SrZrSe3 (space group Pnma) | HSE06 with spin-orbit coupling where it matters, at 300 K | valence-band DOS effective mass m_d* from HSE06 0.43 m0
Pb2SeS (space group R-3m), (10-14) surface plane | the study of adsorption in HSE06+D4 (starting from r²SCAN+rVV10's structures) | adsorption energy ΔE_O calculated with HSE06+D4 2.17 eV | adsorption energy ΔE_S calculated with HSE06+D4 0.52 eV | ΔE_O* − ΔE_S* at the HSE06-D4 level 1.646 eV